Computed values

Bi3Tl3Se2STe3 in Cm was studied in HSE06, where its electron effective mass equals 0.13 m_e. Within PBEsol+SOC, CdZnTe2 in P3m1 (remark: doubtful: it includes the strain energy of another functional's geometry) is found to have a formation energy of -0.35 eV atom⁻¹. Within PBEsol, SrSiF6 (strontium hexafluorosilicate) in R-3 is found to have an ε∞ (isotropic average) of 1.811, a polarization-averaged long-wavelength refractive index of 1.346 and a refractive index difference ne − no of 0.000. Within r²SCAN, Ba2Co3IrAs4 in C222 is found to have a mean bond length at the Co site for 4-fold coordination of 2.327 Å. BeCd3O4 in I-42m was studied in LDA, where its electron effective mass equals 0.11 m_e. BaNi3 in R-3m was studied in r²SCAN (remark: without LO-TO splitting), where its maximum zone-center phonon frequency (no LO-TO splitting) equals 264 cm^-1. Within r²SCAN, Li2AgBiBr6 in R3 (+3% isotropic strain within the (0001) plane) (remark: without LO-TO splitting) is found to have a maximum zone-center phonon frequency (no LO-TO splitting) of 209 cm^-1. ScInSSe in R3m was studied in r²SCAN, where its frequency of the lowest Γ-point optical mode (negative values denote imaginary frequencies) equals 46.35 cm^-1.